First-principles data

| crystal | case | theory | remark | Ir-C distance in the transition state (breaking bond) [Å] | magnitude of the transition state's imaginary frequency (rigid slab) [cm-1] | net Bader charge on the adsorbate in the transition state [e] | zero-point correction to the forward barrier [eV] |
|---|---|---|---|---|---|---|---|
| reaction Ir(chd)* → Ir* + chd* on Ir(211) | chd: 1,3-cyclohexadiene | rev-vdW-DF2 | the barrier may be far too high, as the path may not begin at the reactant's lowest pose; DFT didn't follow the whole path | 2.13 | 51 | 0.19 | 0.02 |
| the reaction Ir(CH2CHCH2)(CO)2* → Ir(CO)2* + CH2CHCH2* on Al/Ir-terminated IrAl(110) | - | rev-vdW-DF2 | - | 3.40 | 59 | -1.50 | -0.08 |